Simulation summary

Sb in the Ag matrix at −1.5 GPa and a temperature of 520 °C by PBEsol (remark: positive pressure is hydrostatic tension) => solute-vacancy binding energy 0.231 eV, exchange barrier 0.525 eV, solute's relaxation volume 6.74 Å³
Sb in the Cu matrix at −0.5 GPa and a temperature of 400 °C by LDA (remark: positive pressure is hydrostatic tension) => solute-vacancy binding energy 0.600 eV, solute's relaxation volume 11.0 Å³, activation energy of the solute's diffusion 1.69 eV, log10 of the solute's D in cm²/s -14.65
hafnium in rhodium at 735°C by PBEsol => solute-vacancy binding energy 0.128 eV, exchange barrier 1.03 eV, solute's relaxation volume 5.49 Å³
Tl in the Cu matrix at −1.5 GPa and a temperature of 350 °C by LDA (remark: positive pressure is hydrostatic tension) => solute-vacancy binding energy 0.492 eV, exchange barrier 0.320 eV, solute's relaxation volume 11.8 Å³, log10 of the solute's D in cm²/s -16.63